First-principles data

Q: What does r2SCAN+U give for Cu2MnO5 (P-1)?
A: The rigidity modulus is 34.0 GPa, the modulus of elasticity is 89.3 GPa, the Poisson's coefficient ν is 0.31, the calculated density is 4.41 g/cm3, the bulk modulus −V(∂P/∂V) is 58.1 GPa and the universal elastic anisotropy index is 3.7.

Task: estimate the r2SCAN+rVV10 result for AgFe2GaTe4 (I-42m, No. 121).
Answer: density-of-states mass of conduction electrons 1.2 m_0, CB effective density of states at 300 K 3.2e+19 cm⁻³, E(next same-spin CB) − E(lowest CB) 0.60 eV, hole effective mass 1.3 m_0, effective hole mass for density of states calculations 3.5 m_0 and effective valence band density of states (300 K) 1.6e+20 cm⁻³

Q: What does r2SCAN+U give for Na4Co3PaO8 (C2/m, No. 12)?
A: The net spin magnetic moment including spin–orbit interaction is 2.00 μB per formula unit.

Task: estimate the r2SCAN+rVV10 result for TaPdTe2 (P21/c, No. 14).
Answer: palladium 4d density of states at the Fermi energy per eV per palladium atom 0.16, tantalum 5d density of states at the Fermi energy per eV per tantalum atom 0.79, tellurium 5s density of states at the Fermi energy per eV per tellurium atom 0.006 and tellurium 5p density of states at the Fermi energy per eV per tellurium atom 0.15